Simulation summary

[LAK on r2SCAN geometries] a-InGaZnO₄ at a low density of 5.53 g/cm³, O atom (bonded to 1 Ga and 2 Zn; 3.11 Å from the defect) at interstitial H (charge -1; as H on metal; nearest metals Zn at 1.6 Å, Zn at 1.7 Å, In at 2.3 Å, Ga at 3.3 Å and Zn at 3.5 Å) (remark: such values missed their lab check; a learned potential made the glass; usually not the lowest form at this charge): quadrupole coupling C_Q of ¹⁷O = 3.48 MHz